{"compound": "Cl-terminated Si0.5Ge0.5(100)-(2×1) (one Cl per dimer atom)", "system": "I atom (bonded to Ge of the surface) of reacted SiH2I2 (split into ClH2ISi (with Cl from the slab, with no bond to the surface) and I (on Ge)), at a coverage of 0.82/nm²", "method": "HSE06 ΔSCF on r2SCAN+rVV10 geometries", "remark": "not checked against measurements; one random arrangement of the alloy; other products may be lower", "I 3d5/2 BE shift (reference: I attached to Si in SiH2I2 vapor) [eV]": -1.65}